{"compound": "Zr6MnZn5", "space_group": "Immm", "method": "DFT-r2SCAN", "cell parameter a [angstrom]": 4.674, "b [angstrom]": 6.621, "cell parameter along the c axis [angstrom]": 13.95, "density [g/cm3]": 7.150, "average nearest-neighbor distance [angstrom]": 2.818, "mean Zr–neighbor distance (14 nearest neighbors) [angstrom]": 3.049}
{"compound": "(10-10)-oriented Hf6CuAs2 surface", "space_group": "#189", "system": "thickness t = 19.0 Å", "method": "DFT-HSE06", "electron work function [eV]": 3.81}
{"compound": "(010)-oriented MnFe5Al6 surface", "space_group": "#65", "system": "thickness t = 18.2 Å", "method": "DFT-PBEsol", "DOS near EF (about ±0.2 eV) [states/eV per atom]": 0.965, "spin polarization P close to the Fermi level [%]": -52.53, "largest local magnetic moment (spin contribution) [μB]": 2.422}
{"compound": "CuBSSe", "space_group": "#24", "system": "Ga-on-B substitution, sublattice concentration 1/10", "method": "DFT-HSE06", "remark": "doubtful: it includes the strain energy of another functional's geometry", "energy of substitution [eV]": -0.87}